Simulation summary

We ran HSE on a nitrogen-site vacancy neighboring silicon replacing boron in c-boron nitride (charge +1, spin 1/2, about Cs symmetry, nucleus: N with 4 B at 1.55 to 1.57 Å, 1.55 Å from the atom with the most spin, mean of 2 alike) and found that its isotropic ¹⁴N hyperfine coupling a is 7.21 MHz, its axial ¹⁴N hyperfine coupling b (A∥ = a + 2b) is 1.41 MHz, its quadrupole coupling eQVzz/h of ¹⁴N is 0.39 MHz, its field-gradient asymmetry η is 0.86, its net spin on the atom (in its Voronoi cell) is 0.021 electrons and its net s spin on the atom (in its PAW sphere) is 0.002 electrons.